Calculated properties

According to B2GP-PLYP-D3(BJ)//ωB97X-D3(BJ), the gas-phase dissociative ionization e⁻ + Cu(acac)(CO) → Cu(acac)⁺ + CO + 2 e⁻ (acac: acetylacetonato) (remark: not checked against measurements; the double hybrid and the other functionals disagree) has a thermochemical onset at 0 K of 10.13 eV.

At the r²SCAN-D4//ωB97X-D3(BJ) level, the gas-phase ion-pair formation e⁻ + GeCl(OEt) → GeCl⁻ + OEt⁺ (rearranged) + e⁻ (remark: not checked against measurements) shows a thermochemical onset at 0 K of 8.80 eV.

According to r²SCAN-D4//ωB97X-D3(BJ), the gas-phase dissociative ionization e⁻ + Hf(NMe2)(OMe) → Hf(NMe2) + OCH3⁺ (rearranged) + 2 e⁻ (remark: not checked against measurements) has a thermochemical onset at 0 K of 12.30 eV.

At the r²SCAN-D4//ωB97X-D3(BJ) level, the gas-phase dissociative electron attachment e⁻ + SiH2(NMe2) → SiH2⁻ + NMe2 (remark: not checked against measurements) shows a thermochemical onset at 0 K of 1.72 eV.

According to r²SCAN-D4//ωB97X-D3(BJ), the gas-phase dissociative ionization e⁻ + Si(NMe2)(OH) → Si(OH)⁺ + NMe2 + 2 e⁻ (remark: not checked against measurements) has a thermochemical onset at 0 K of 10.59 eV.

At the r²SCAN-D4//ωB97X-D3(BJ) level, e + TaCl4(NC4H8) → Cl + TaCl3(NC4H8)+ + 2e (dissociative ionization, gas phase) (ligand: pyrrolidino) (remark: not checked against measurements) shows a thermochemical onset at 0 K of 10.14 eV.

At the ωB97M-V//ωB97X-D3(BJ) level, the gas-phase dissociative electron attachment e⁻ + SiEt(NMe2)3 → SiEt(NMe2)2 + NMe2⁻ (remark: not checked against measurements) shows a thermochemical onset at 0 K of 3.78 eV.

According to ωB97M-V//ωB97X-D3(BJ), the gas-phase dissociative electron attachment e⁻ + AlFI2 → AlFI + I⁻ (remark: not checked against measurements) has a thermochemical onset at 0 K of 0.45 eV.

At the CCSD(T)//ωB97X-D3(BJ) level, the gas-phase ion-pair formation e⁻ + Cu(NH3) → Cu⁻ + NH3⁺ + e⁻ (remark: not checked against measurements) shows a thermochemical onset at 0 K of 9.48 eV.

According to r²SCAN-D4//ωB97X-D3(BJ), dissociative ionization of gaseous Pt(PF3)4 to Pt(PF3)3⁺ + PF3 + 2e⁻ by electron impact (remark: not checked against measurements) has a thermochemical onset at 0 K of 9.68 eV.

At the ωB97M-V//ωB97X-D3(BJ) level, the gas-phase DEA process e⁻ + Pd(PF3) → Pd + PF3⁻ (remark: not checked against measurements; unsure, as CCSD(T) disagrees) shows a thermochemical onset at 0 K of 2.06 eV.

At the ωB97M-V//ωB97X-D3(BJ) level, the gas-phase dissociative ionization e⁻ + Mo(MeCp)(CO)2 → Mo(MeCp)(CO)⁺ + CO + 2 e⁻ (remark: not checked against measurements) shows a thermochemical onset at 0 K of 8.16 eV.